Simulation summary

Crystal  Symmetry  System  Functional  Result  experimental value
Ga8P3NAs4  R3m  +0.75% isotropic strain within the (0001) plane  PBEsol  strain-induced change in total energy 1.247 meV/atom; average in-plane stress (σxx + σyy)/2 (tensile > 0) 1.313 GPa  -
cuprite cuprous oxide  -  -1.2% isotropic strain within the (001) plane  r2SCAN  harmonic mean of the directional hole effective masses 0.451 m_e; strain-induced change in total energy 0.808 meV/atom; average in-plane stress (σxx + σyy)/2 (tensile > 0) -0.691 GPa  unstrained Cu2O (Pn-3m): hole mass = 0.56 m_e